DFT results

Compound, Symmetry, Functional, Energy change on hydrolysis to give HCl [eV per H₂O]
triclinic GdNaCl4, P-1, r²SCAN+rVV10, -0.09